Computed values

1. Ti2Ag5 (I4/mmm): r2SCAN meta-GGA stiffness coefficient c11 177 GPa, stiffness coefficient c12 57.6 GPa, stiffness coefficient c13 96.4 GPa, stiffness coefficient c33 139 GPa, stiffness coefficient c44 55.2 GPa, stiffness coefficient c66 23.2 GPa
2. La2IrAuZn4 (Amm2, no. 38): r2SCAN meta-GGA (remark: elastically unstable) stiffness coefficient c11 85.4 GPa, stiffness coefficient c12 88.6 GPa, stiffness coefficient c13 43.0 GPa, stiffness coefficient c22 134 GPa, stiffness coefficient c23 67.7 GPa, stiffness coefficient c33 136 GPa
3. Mg4ZrAu5 (P4/mmm, no. 123): r2SCAN meta-GGA stiffness coefficient c11 123 GPa, stiffness coefficient c12 83.7 GPa, stiffness coefficient c13 87.4 GPa, stiffness coefficient c33 126 GPa, stiffness coefficient c44 60.9 GPa, stiffness coefficient c66 53.3 GPa
4. LiAl(CN2)2 (Pbcn): r2SCAN meta-GGA stiffness coefficient c44 52.9 GPa, stiffness coefficient c55 24.7 GPa, stiffness coefficient c66 22.6 GPa
5. SrZnSn3 (I4mm, no. 107): r2SCAN meta-GGA stiffness coefficient c11 58.6 GPa, stiffness coefficient c12 54.4 GPa, stiffness coefficient c13 30.7 GPa, stiffness coefficient c33 76.8 GPa, stiffness coefficient c44 16.7 GPa, stiffness coefficient c66 3.9 GPa
6. Y3TaB7 (Cmcm): r2SCAN meta-GGA stiffness coefficient c44 165 GPa, stiffness coefficient c55 162 GPa, stiffness coefficient c66 128 GPa
7. WIr5Al4 (P4/mmm): r2SCAN meta-GGA stiffness coefficient c11 500 GPa, stiffness coefficient c12 141 GPa, stiffness coefficient c13 203 GPa, stiffness coefficient c33 369 GPa, stiffness coefficient c44 173 GPa, stiffness coefficient c66 150 GPa
8. Sc6Ir5Ag (Immm): r2SCAN meta-GGA stiffness coefficient c11 264 GPa, stiffness coefficient c12 114 GPa, stiffness coefficient c13 107 GPa, stiffness coefficient c22 259 GPa, stiffness coefficient c23 111 GPa, stiffness coefficient c33 265 GPa
9. Ba3Ca2Mg7 (R-3m, no. 166): r2SCAN meta-GGA stiffness coefficient c11 34.7 GPa, stiffness coefficient c12 16.3 GPa, stiffness coefficient c13 12.4 GPa, stiffness coefficient c33 47.1 GPa, stiffness coefficient c44 11.2 GPa, stiffness coefficient c14 0.2 GPa
10. Cu2SiSe3 (Imm2, no. 44): r2SCAN meta-GGA stiffness coefficient c11 107 GPa, stiffness coefficient c12 38.7 GPa, stiffness coefficient c13 63.2 GPa, stiffness coefficient c22 126 GPa, stiffness coefficient c23 55.7 GPa, stiffness coefficient c33 97.7 GPa
11. BaAg2Sn3 (P6/mmm, no. 191): r2SCAN meta-GGA stiffness coefficient c11 69.5 GPa, stiffness coefficient c12 40.1 GPa, stiffness coefficient c13 38.5 GPa, stiffness coefficient c33 104 GPa, stiffness coefficient c44 10.7 GPa
12. La3IrBr3 (I4_132, no. 214): r2SCAN+rVV10 stiffness coefficient c11 38.9 GPa, stiffness coefficient c12 29.9 GPa, stiffness coefficient c44 12.3 GPa
13. NaMnGe2O6 (C2/c, no. 15): r2SCAN+U stiffness coefficient c44 53.2 GPa, stiffness coefficient c55 23.5 GPa, stiffness coefficient c66 53.7 GPa, stiffness coefficient c15 14.0 GPa, stiffness coefficient c25 23.3 GPa, stiffness coefficient c35 12.9 GPa
14. Pd5Cu4Ga (P4/mmm): r2SCAN meta-GGA stiffness coefficient c11 195 GPa, stiffness coefficient c12 169 GPa, stiffness coefficient c13 154 GPa, stiffness coefficient c33 215 GPa, stiffness coefficient c44 95.4 GPa, stiffness coefficient c66 100 GPa
15. MnGe (C2/m, no. 12): r2SCAN meta-GGA stiffness coefficient c11 135 GPa, stiffness coefficient c12 36.5 GPa, stiffness coefficient c13 26.8 GPa, stiffness coefficient c22 113 GPa, stiffness coefficient c23 49.8 GPa, stiffness coefficient c33 179 GPa
16. CaMnTi(PO4)3 (Cc): r2SCAN+U stiffness coefficient c46 -3.6 GPa
17. PtGe2Te2Se2 (C2/m): r2SCAN+rVV10 stiffness coefficient c44 21.8 GPa, stiffness coefficient c55 20.9 GPa, stiffness coefficient c66 39.2 GPa, stiffness coefficient c15 3.4 GPa, stiffness coefficient c25 -11.2 GPa, stiffness coefficient c35 0.6 GPa
18. Sr8NiAu2 (C2/m, no. 12): r2SCAN meta-GGA stiffness coefficient c44 5.9 GPa, stiffness coefficient c55 12.4 GPa, stiffness coefficient c66 11.1 GPa, stiffness coefficient c15 -2.7 GPa, stiffness coefficient c25 0.2 GPa, stiffness coefficient c35 1.2 GPa
19. NaCo2(SO3)2(OH)·H2O (P-1, no. 2): r2SCAN+U+rVV10 stiffness coefficient c45 2.5 GPa, stiffness coefficient c46 1.3 GPa, stiffness coefficient c56 -7.6 GPa
20. SrAu3Ga3 (Pmmn, no. 59): r2SCAN meta-GGA stiffness coefficient c11 134 GPa, stiffness coefficient c12 76.8 GPa, stiffness coefficient c13 57.2 GPa, stiffness coefficient c22 95.8 GPa, stiffness coefficient c23 52.5 GPa, stiffness coefficient c33 136 GPa
21. La3Rh2Zn2Si4 (Immm, no. 71): r2SCAN meta-GGA stiffness coefficient c44 75.1 GPa, stiffness coefficient c55 82.5 GPa, stiffness coefficient c66 87.4 GPa
22. C16H18N2O (P-1, no. 2): r2SCAN+rVV10 stiffness coefficient c11 18.5 GPa, stiffness coefficient c12 6.0 GPa, stiffness coefficient c13 6.6 GPa, stiffness coefficient c22 21.6 GPa, stiffness coefficient c23 6.4 GPa, stiffness coefficient c33 17.5 GPa
23. MnUF6·3H2O (C2/c, no. 15): r2SCAN+U stiffness coefficient c11 93.8 GPa, stiffness coefficient c12 35.0 GPa, stiffness coefficient c13 43.7 GPa, stiffness coefficient c22 54.4 GPa, stiffness coefficient c23 36.4 GPa, stiffness coefficient c33 114 GPa
24. orthorhombic perovskite TbCoO3: r2SCAN+U stiffness coefficient c11 307 GPa, stiffness coefficient c12 136 GPa, stiffness coefficient c13 188 GPa, stiffness coefficient c22 419 GPa, stiffness coefficient c23 140 GPa, stiffness coefficient c33 334 GPa